First-principles data

Sr₃Sc₂O₅S [P4/mmm] by PBEsol (remark: without LO-TO splitting) => highest phonon wavenumber at q = 0 (without LO–TO splitting) 732 1/cm